{"compound": "anatase TiO2", "space_group": "I41/amd", "system": "scandium atom occupying a titanium lattice site (Sc_Ti), total spin moment of 1 μB in the 0 charge state and 0 μB in the -1 charge state", "method": "HSE", "remark": "the same atoms are lower as another defect; such energies were too low in their lab check", "vertical emission energy if radiative (electron capture at charge 0) [eV]": 1.39}
{"compound": "amorphous In-Ga-Zn oxide (In:Ga:Zn = 5:1:3)", "system": "O atom (bonded to 2 In and 1 Ga; 2.55 Å from the defect) at an O vacancy (charge +2; the missing O was bonded to 1 In, 1 Ga and 1 Zn; nearest metals Ga at 1.8 Å, Zn at 2.1 Å, In at 2.4 Å, Zn at 3.3 Å and In at 3.4 Å)", "method": "r²SCAN", "remark": "such values missed their lab check; a learned potential made the glass", "quadrupole coupling C_Q of ¹⁷O [MHz]": 5.46, "field-gradient asymmetry η": 0.69}
{"compound": "pristine (110) facet of Ta", "system": "ordered monolayer of the thiol C7H8S (R-SH → RS* + ½ H2, R = benzyl), packing density 3.72 molecules/nm², 2 per supercell", "method": "rev-vdW-DF2", "remark": "not checked against measurements; a ring has leant over, and binds through its carbons", "reaction energy per molecule (from the uncoated surface and the gas, negative if favourable) [eV]": -3.51, "reaction energy per area (from the uncoated surface and the gas, negative if favourable) [eV/nm²]": -13.1}
{"compound": "amorphous gallium-zinc oxide (1:5 Ga:Zn)", "system": "O atom (bonded to 1 Ga and 3 Zn; 3.52 Å from the defect) at an O vacancy (charge 0; the missing O was bonded to 4 Zn; nearest metals Zn at 1.5 Å, Zn at 1.8 Å, Zn at 1.9 Å, Zn at 2.5 Å and Zn at 3.3 Å)", "method": "HSE06 on r²SCAN geometries", "remark": "such values missed their lab check; a learned potential made the glass", "quadrupole coupling C_Q of ¹⁷O [MHz]": 3.24}
{"compound": "interstitially incorporated V in amorphous Si3N4", "system": "defect charge +3, E_F at mid-gap, mean over cells (lowest-energy site in each)", "method": "HSE06 on r²SCAN geometries", "remark": "not checked against measurements; a learned potential made the glass; the guest binds to a flaw of the glass in some cells", "solution energy (against a free V atom) [eV]": -2.67}
{"compound": "clean (2×2)-reconstructed GaAs(111)B surface", "system": "neutral O atom on As's site, surface supercell of 1.66 nm²", "method": "r²SCAN+rVV10", "remark": "this method missed its lab check; includes a rearrangement of the surface", "segregation energy from the fifth atomic layer to the top atomic layer (a threefold site) (negative if favourable) [eV]": -0.79, "segregation energy from the fifth atomic layer to the third atomic layer (negative if favourable) [eV]": -0.42}
{"compound": "w-AlN", "system": "vacancy–sulfur complex (V_Al–S_N), total spin moment of 1 μB in the -1 charge state and 0 μB in the -2 charge state", "method": "r²SCAN", "remark": "such values missed their lab check", "relaxation energy (charge -1, from the geometry of charge -2) [eV]": 0.55, "Huang Rhys factor (charge -1, from the geometry of charge -2)": 8.4, "effective phonon energy (charge -1, along the -1/-2 configuration coordinate) [meV]": 52, "relaxation energy (charge -2, from the geometry of charge -1) [eV]": 0.75, "Huang Rhys factor (charge -2, from the geometry of charge -1)": 11, "effective phonon energy (charge -2, along the -1/-2 configuration coordinate) [meV]": 59}
{"compound": "germanium vacancy (V_Ge) in the vicinity of the Ge(001)-GeO2 interface", "system": "Δz = 5.1 Å into Ge from interface 1, site with coordination 4 (all Ge)", "method": "HSE", "remark": "one site in one model; one charge is only metastable; not converged with the cell's size; this method missed its lab check", "vertical level above valence band of Ge (charge -2 to -3) [eV]": 0.93, "relaxation energy after the vertical transition (charge -2 to -3) [eV]": 0.14, "vertical level above valence band of Ge (charge -3 to -2) [eV]": 0.69, "relaxation energy after the vertical transition (charge -3 to -2) [eV]": 0.10, "mass-weighted displacement ΔQ between the charge states (-2/-3) [amu^½ Å]": 3.3}
{"compound": "the reaction RuCl4* + Al* → RuCl3* + AlCl* on Ru(0001) precovered with 13.8 Al per nm²", "system": "1.02 nm² cell", "method": "RPBE//rev-vdW-DF2", "remark": "the surface itself rearranges; the barrier may be too low, as DFT didn't follow the whole path", "activation barrier from the separately adsorbed reactants [eV]": 0.95, "energy of the transition state less that on the clean surface, both relative to the gas [eV]": 0.45}
{"compound": "F-covered monoclinic ZrO2(-111), 18.0 F atoms/nm²", "system": "reaction Zr* + 4 F* + 2 SiCl4(g) → Zr vacancy + ZrF2Cl2(g) + 2 SiFCl3(g) at a top Zr atom (originally bonded to 6 F; already out on the surface, 6.4 Å from its lattice site), reconstructed surface, 1.33 nm² cell", "method": "RPBE//r²SCAN+rVV10", "remark": "r2SCAN+rVV10 missed its lab check on which materials etch; the surface has many rebuilt forms, and lower ones may exist; the surface is metastable, as it has a lower form", "overall reaction energy per atom removed [eV]": 0.45}
{"compound": "amorphous GeS2", "system": "reaction S-S + HBr → S-Br + H-S of one molecule with one S-S bond, at one 2.06 Å bond picked as typical, with the attacked S bonded to 1 S and 1 Ge, and the leaving S to 1 S and 1 Ge at an angle of 102° to the bond", "method": "transition-state theory on r²SCAN+rVV10", "remark": "not checked against measurements; a learned potential made the glass; may be several orders of magnitude too high; the highest of 2 saddles; rough, as the saddle's unstable mode wasn't resolved; a higher saddle may lie on the way; no tunnelling or back reaction", "log10 of the rate constant in s⁻¹ (once the molecule is beside the bond, 25 °C)": -16.4, "log10 of the rate per bond in s⁻¹ (in equilibrium with the gas at 1 bar, 25 °C)": -16.4}
{"compound": "aluminum (100) surface, bare before adsorption, with 12.6 × 10¹⁴ N atoms/cm² adsorbed", "system": "reaction N(g) → N(surface), cell area 1.27 nm²", "method": "r²SCAN+rVV10", "remark": "this method missed its lab check; a rebuilt layer, which a real surface needn't reach", "mean reaction energy (from zero up to this coverage) [eV]": -7.10}